DFT results

r²SCAN+rVV10 run on HfI4 adsorbed on an amorphous SiO2 surface with 2.1 –OTMS and 2.1 OH per nm², molecular adsorption, coverage 0.69 nm⁻² (remark: distant slab atoms move, so it may depend on the cell's size; one small patch, and a learned potential made the glass; the surface is metastable, as it has a lower form) finished: net atoms-in-molecules (Bader) charge on the adsorbate = 0.03 e, adsorption-induced vacuum level shift = 0.83 eV
rev-vdW-DF2 run on NH2 on CO-precovered Mo(110) (12.5 CO/nm²), lateral cell area: 1.12 nm² finished: net QTAIM charge on the adsorbate = -0.36 e, ΔΦ_ads = 0.15 eV, maximum harmonic vibrational wavenumber of the adsorbate = 3310 cm^-1
r²SCAN+rVV10 run on AlMe2Cl adsorbed on the bare Ru(10-10) surface, molecular adsorption, coverage 1.09 nm⁻² (remark: at best metastable, as a reacted form is lower in r2SCAN+rVV10) finished: net atoms-in-molecules (Bader) charge on the adsorbate = 0.35 e, change in work function on adsorption (ΔΦ) = -0.53 eV